First-principles data

Formula	Symmetry	System	Functional	Remark	Result
SnGeSeTe	Cc	(010) surface, 12.6 Å film	N12	-	VBM depth below vacuum 4.4 eV
Hf₂Si₄Ti₃	P2₁/c, No. 14	-	DFT (r2SCAN)	-	unit-cell edge length a 6.781 Å; b 6.773 Å; length of lattice vector c 6.594 Å
Se₆Ti₂Zr	C2/m, No. 12	2D slab, 1 ML	HSE06+D3(BJ)	-	calculated electronic band gap 0.5 eV
Al₂Pt	-	(311)-oriented film, film thickness ~7 Å	DFT-PBEsol	-	unit-cell edge length a 4.169 Å; b 13.83 Å; average nearest-neighbor distance ⟨dNN⟩ 2.466 Å; thickness t measured between outermost atomic centres 5.973 Å
Cd₂Pb₂SSe₃	P1, No. 1	Oᵢ×, 32-atom cell, chemical potentials of the pure elements	DFT (r2SCAN)	-	energy of formation -0.2 eV
BiO₄Pd₂	P1̄, No. 2	Pb_Bi, 1 of 4 replaced	DFT (r2SCAN)	-	substitution energy 0.1 eV
CoCu2Al4	C2/m	(110) surface, 7.9 Å film	DFT (r2SCAN)	-	D(E) averaged from about 0.2 eV below to about 0.2 eV above EF 0.469 states/eV per atom
BaPb₄Se₅	Immm, No. 71	-	hybrid DFT (HSE06)	-	ΔEf -0.9 eV per atom
La₂Se₃	P2₁/m, No. 11	Te_Se (4-fold site), 1 of 24 replaced	DFT (LDA)	doubtful: it includes the strain energy of another functional's geometry	substitution energy 0.9 eV
Cr₇V	I4/mmm, No. 139	(100) face, 10.0 Å slab	hybrid DFT (HSE06)	-	D(E) averaged from about 0.2 eV below to about 0.2 eV above EF 0.599 states/eV per atom
AgHfSc	Pnma, No. 62	(100) face, 9.5 Å slab	DFT (r2SCAN)	-	calculated electronic band gap 0.0 eV
MgNZr₂	R3m, No. 160	V_Mg×, periodic cell with 28 atoms	MGGAC	-	D(E) averaged from about 0.4 eV below to about 0.4 eV above EF 0.594 states/eV per atom
Br₆CuPd	C2/m, No. 12	-	HSE06+D3(BJ)	-	magnetic moment 0.1 μB per atom
Pb₃S₄Sn	Amm2, No. 38	S_Pb× (site 1 of 2), periodic cell with 24 atoms	TASK	-	total spin moment per cell 2 Bohr magnetons; largest on-site spin moment 0.587 Bohr magnetons
BeCl₃Tl	C2/m, No. 12	-	r2SCAN+rVV10	-	atomic volume 24 A^3/atom
Ge₇Sn₅	P3, No. 143	Bi_Sn (next to 1 Ge and 3 Sn), 1 of 15 replaced	DFT (r2SCAN)	-	substitution energy 0.6 eV
O₃SiSr	Pna2₁, No. 33	(010) face, 22.5 Å slab	HSE12s	-	VBM depth below vacuum 6.8 eV
I₄STl₆	P4/mnc, No. 128	V_Tl× (site 2 of 2), 44-atom cell, chemical potentials of the pure elements	hybrid DFT (HSE06)	doubtful: it includes the strain energy of another functional's geometry	energy of formation 2.0 eV
SiTiZr	P31m, No. 157	V_Si× (next to 6 Ti and 3 Zr), periodic cell with 27 atoms	hybrid DFT (HSE06)	-	D(E) averaged from about 0.4 eV below to about 0.4 eV above EF 0.497 states/eV per atom
SrTe₂	I4/mcm, No. 140	(100) face, 3.5 Å slab	WC	-	conduction band minimum below the vacuum level 3.7 eV
Co₈V	I4/mmm, No. 139	-	DFT (r2SCAN)	doubtful	elastic stiffness c13 154.2 GPa; elastic stiffness c33 270.1 GPa; elastic stiffness c44 162.2 GPa; largest on-site spin moment 1.771 Bohr magnetons; Voigt-Reuss-Hill Poisson ratio ν_VRH 0.264; longitudinal wave speed cL in a polycrystal 6.241 km/s
Al₂As₄Ba₂Ca	P1̄, No. 2	Ge_Al, 1 of 8 replaced	DFT-PBEsol	doubtful	substitution energy 1.3 eV
Ga₄PtRu₃	R3̄m, No. 166	Si_Ga (14-fold site), 1 of 16 replaced	hybrid DFT (HSE06)	-	D(E) averaged from about 0.4 eV below to about 0.4 eV above EF 0.186 states/eV per atom
Ag7Cu2In3	Pm	Cd substituting for In (12-fold site), 1 in 9	DFT (LDA)	-	D(E) averaged from about 0.4 eV below to about 0.4 eV above EF 0.298 states/eV per atom